DFT results

monoclinic potassium thallium sulfide (KTlS) in P21/m, No. 11 by r2SCAN+rVV10 → formation energy -0.88 eV per atom
K3TiCl3F3 in Cmm2 by r2SCAN+U → formation energy -2.75 eV per atom
monoclinic manganese gallium fluoride (MnGaF6) in P2/m, No. 10 by r2SCAN+U → formation energy -2.81 eV per atom
tetragonal KCa2Pt2 intermetallic in I4/mmm, No. 139 by r2SCAN meta-GGA → formation energy -0.58 eV per atom
Rh2Al3 in P-3m1 by r2SCAN meta-GGA → formation energy -0.88 eV per atom
Li2NiFe3F12 in P2 by HSE06 hybrid DFT → formation energy -2.71 eV per atom
Mg2TiH6 in Immm by r2SCAN meta-GGA → formation energy -0.32 eV per atom
BaSrMnO3(OH) in P21 by r2SCAN+rVV10 → formation energy -2.49 eV per atom
orthorhombic barium strontium arsenide (Ba3Sr2As4) in Cmc21, No. 36 by r2SCAN meta-GGA → formation energy -1.34 eV per atom
hexagonal manganese niobium sulfide (MnNb3S6) in P6322, No. 182 by DFT (PBE) → formation energy -1.10 eV per atom
double perovskite Sr2NiTeO6 in C2/m by r2SCAN meta-GGA → formation energy -2.14 eV per atom
triclinic manganese aluminum oxide (MnAl3O6) in P1, No. 1 by r2SCAN+U → formation energy -3.01 eV per atom
Ruddlesden–Popper TiSmNaO4 in P4/nmm, No. 129 by r2SCAN meta-GGA → formation energy -3.25 eV per atom
hexagonal niobium boride (NbB3) in P6/mmm, No. 191 by r2SCAN meta-GGA → formation energy -0.46 eV per atom
orthorhombic nickel manganese chloride (NiMn2Cl6) in Pnnm, No. 58 by r2SCAN+U+rVV10 → formation energy -1.41 eV per atom
monoclinic actinium platinum germanide (Ac3Pt4Ge4) in C2/m, No. 12 by DFT (PBEsol) → formation energy -0.98 eV per atom
orthorhombic Cu2AgPS4 in Pmn21, No. 31 by r2SCAN meta-GGA → formation energy -0.34 eV per atom
hexagonal strontium hafnium rhenium oxide (Sr2HfReO6) in P-62c, No. 190 by r2SCAN meta-GGA → formation energy -2.97 eV per atom
orthorhombic lithium nickel osmium oxide (LiNi2OsO6) in Pmn21, No. 31 by r2SCAN meta-GGA → formation energy -1.28 eV per atom
monoclinic lithium cadmium chloride (Li2CdCl4) in C2, No. 5 by r2SCAN+rVV10 → formation energy -1.78 eV per atom
tetragonal cesium iron fluoride (CsFeF5) in P4/mmm, No. 123 by r2SCAN+U → formation energy -2.51 eV per atom
CuFe2O4 in I-4 by r2SCAN meta-GGA → formation energy -1.27 eV per atom; vs measured: CuFe2O4 (phase not stated): formation enthalpy = -230.69 kcal/mol, or -1.4291 eV/atom (single crystal, 298 K)
rhombohedral cesium rhodium lead selenide (CsRh3PbSe2) in R-3m, No. 166 by r2SCAN meta-GGA → formation energy -0.39 eV per atom
orthorhombic La3RhPtAu4 intermetallic in Amm2, No. 38 by r2SCAN meta-GGA → formation energy -0.87 eV per atom